Computed values

Within HSE06 on r2SCAN geometries, the nearest metal to an H on metal at an O vacancy holding one H (charge -1; with two electrons trapped on metals) in low-density amorphous structure of InGaZnO₄ at 5.53 grams per cubic centimetre (remark: such values missed their lab check; a learned potential made the glass; some sites may ionize in a larger cell; some sites aren't minima in HSE06; some sites include a lasting rearrangement of the glass; most sites are probably less stable than at charge +1) is found to have a mean absolute ⁷¹Ga NQCC (C_Q) across 14 sites where that atom is Ga of 20.7 MHz, a smallest magnitude of the ⁷¹Ga quadrupole coupling constant C_Q over 14 sites where the metal is Ga of 11.2 MHz, a magnitude of the strongest ⁷¹Ga NMR quadrupolar coupling C_Q among 14 such Ga sites of 34.5 MHz and a 1σ scatter in the magnitude of C_Q(⁷¹Ga) over 14 sites occupied by Ga of 6.5 MHz.